| crystal | space group | case | method | remark | result |
|---|---|---|---|---|---|
| HfSn₂ | Cmcm | - | PBEsol | - | DOS within ~0.4 eV of EF 0.378 states/eV per atom |
| Co₂Al₂SiGe | P4mm | (1,1) superlattice | PBEsol+SOC | doubtful | DOS within ~0.4 eV of EF 0.500 states/eV per atom; highest spin magnetic moment among all atomic sites 0.271 μB |
| LuOBr | - | 2D sheet, bilayer, 0° twist, Br atop Br | HSE06+D3 | - | ionization potential 7.98 eV |
| Ba₂Pt₂InSnGe₄ | P4mm | (1,1) superlattice | HSE06 | - | volume per atom 23.4 Å3/atom |